At the r²SCAN level, Al5AuLa in P4/mmm shows a La 5d partial density of states at the Fermi level per eV per La atom of 0.33, a La 4f partial density of states at the Fermi level per eV per La atom of 0.14, an Au 5d partial density of states at the Fermi level per eV per Au atom of 0.071 and an Al 3p partial density of states at the Fermi level per eV per Al atom of 0.19.
According to r2SCAN+rVV10, CdBr2·2H2O in C2/m has a mean Bader effective charge QB of Cd of 1.24 e, a mean Bader effective charge QB of O of -1.23 e, a mean Bader effective charge QB of H of 0.61 e and a mean Bader effective charge QB of Br of -0.61 e.
At the r²SCAN level, Bi16O25 in I-42m shows a cell volume per atom of 16.6 Å³ per atom.
According to r²SCAN, BeCd3S4 in P-43m has a mean atoms-in-molecules (AIM) basin volume for Cd of 20.2 Å^3, a mean atoms-in-molecules (AIM) basin volume for Be of 2.2 Å^3 and a mean atoms-in-molecules (AIM) basin volume for S of 28.6 Å^3.
According to r2SCAN with spin–orbit coupling, Bi2Te2S in P21/m has a hole-band spin splitting of 0.00 meV, a valence-band spin-splitting strength αv of 0.00 eV Å, a conduction band spin-splitting energy of 0.00 meV and a CB spin-splitting coefficient α of 0.00 eV Å.
At the r2SCAN+rVV10 level, Bi2RhY in P4/nmm shows an E_form of -0.64 eV atom⁻¹.
At the r²SCAN level, Al3Ga2NiY3 in P-62m shows a free-carrier plasma energy without interband screening of 2.62 eV, a lowest of the three principal unscreened plasma energies of 2.34 eV, a lowest plasmon energy of 14.43 eV, a solar absorptance of an opaque sample of 46 %, a daylight transmission at 10 nm thickness of 23 % and a width of the photon-energy range with hyperbolic dispersion of 0.00 eV.
According to r2SCAN+rVV10, Bi2SeCl2 in C2/m has a mean atoms-in-molecules (AIM) basin volume for Bi of 27.7 Å^3, a mean atoms-in-molecules (AIM) basin volume for Se of 29.6 Å^3 and a mean atoms-in-molecules (AIM) basin volume for Cl of 31.5 Å^3.
According to r2SCAN+rVV10, AcI2Cl in Cmcm has a mean Bader effective charge QB of Ac of 2.11 e, a mean Bader effective charge QB of I of -0.68 e and a mean Bader effective charge QB of Cl of -0.76 e.
At the r²SCAN level, Hf4CoAu in P4/mmm shows an E_form of -0.34 eV atom⁻¹.
According to r²SCAN, Hf4ZnInC2 in P-6m2 has a bulk resistivity times mean free path along the axis where the product is largest of 83.5 ×10⁻¹⁶ Ω m².
According to r²SCAN, Zn3MnS4 in Pmn21 has an electron mass parallel to the c-axis of 0.37 m_0, an electron effective mass along [100] of 0.38 m_0 and an electron effective mass along b of 0.48 m_0.